Computed values

the reaction AlH2I* → AlH2* + I* on Al-terminated Ni2Al3(10-11) by optB88-vdW//rev-vdW-DF2 (remark: this method puts whole depositions too far uphill) → surface reaction energy ΔE, each adsorbate in its own cell -0.14 eV
amorphous InGaZnO_x (In/Ga/Zn molar ratio 1/2/1), O atom (neighbours Ga at 1.85 Å (which has 4 O), Ga at 2.08 Å (5 O), In at 2.12 Å (5 O); 2.16 Å from the defect) at an O vacancy (charge +2; the missing O was bonded to 1 In and 3 Ga; nearest metals In at 2.0 Å, Ga at 2.3 Å, Ga at 2.3 Å, Ga at 2.6 Å and Ga at 3.4 Å) by DFT (r2SCAN) (remark: not checked against measurements; a learned potential made the glass; includes a lasting rearrangement of the glass; without the cell's charged background, about 0.2 eV higher per unit of positive charge; with the core hole its sign may differ) → initial-state O 1s core-level binding energy shift relative to the O average in the defect-free film 0.63 eV, initial-state O 1s core-level shift (CLS) from the same atom's binding energy in the pristine structure 0.57 eV
RuO2 in P4_2/mnm, no. 136, interstitial nitrogen, N pushes one O aside and takes its lattice position, NH3/H2 atmosphere at 1 bar of each gas, barring compound formation by PBEsol on rescaled r2SCAN geometries (remark: not checked against measurements; run without spin, though r2SCAN would give the crystal moments) → log10 of the nitrogen solubility (atoms per host atom) at 100 °C -59.4, log10 of the nitrogen solubility (atoms per host atom) at 400 °C -32.1, log10 of the nitrogen solubility (atoms per host atom) at 800 °C -19.3
(101) surface of α-cristobalite SiO2 with 4.9 Q³ silanols per nm², reaction O-AlMe2* + tBuOH → O-AlMe(OtBu)* + CH4 (co-reactant's ligand exchange; following O-H* + AlMe3 → O-AlMe2* + CH4; the grafted Al is bonded to one O and one OH of the surface), calculated in a cell of 1.63 square nanometers by HSE06-D3(BJ)//r2SCAN+rVV10 (remark: not checked against measurements) → reactant E_ad (negative for exothermic adsorption) -1.15 eV, reaction energy from separated reactants to separated products -1.13 eV, E(separated products) − E(separated reactants) at the best site found -1.92 eV, net energy change for adsorption plus surface reaction, starting from separated reactants and excluding product desorption -1.42 eV, desorption energy of the gas-phase product 0.29 eV